| compound | symmetry | functional | remark | energy of formation [eV per atom] |
|---|---|---|---|---|
| ordered Al2Te0.5Se2.5 | #5 | MACE-MPA-0 (machine-learned potential) | - | -0.68 |
| BeAl2SiN4 | #121 | DFT (LDA) | doubtful: it includes the strain energy of another functional's geometry | -1.56 |
| VMoP2 | P-6m2 | DFT (LDA) | doubtful: it includes the strain energy of another functional's geometry | -0.82 |
| Co5Si | #65 | MACE-MPA-0 (machine-learned potential) | - | -0.17 |
| AgHgPS4 | #82 | BEEF-vdW | - | -0.21 |
| BaTiAs2O8 | #147 | optB86b-vdW | - | -2.22 |
| Ga7AlAs2Sb6 | #6 | DFT (PBEsol) | - | -0.15 |
| SrReF6 | #148 | DFT (PBEsol) | - | -2.75 |
| YSiNO2 | Imma | DFT (PBEsol) | - | -2.50 |
| Cs2BaF4 | #139 | DFT (r2SCAN) | - | -3.37 |
| MgCd2Hg2Te5 | #12 | OFR2 | doubtful: it includes the strain energy of another functional's geometry | -0.32 |
| Mg3CdZn2Te6 | #8 | DFT (PBEsol) | - | -0.59 |
| BaYCu2Pb2 | #164 | DFT (PBEsol) | - | -0.41 |
| CoPtNi4Al8 | #10 | TM | doubtful: it includes the strain energy of another functional's geometry | -0.61 |
| SrCu4Sn2 | #140 | hybrid DFT (HSE06) | - | -0.28 |
| Mo3Co3Al2 | #155 | MACE-MPA-0 (machine-learned potential) | - | -0.09 |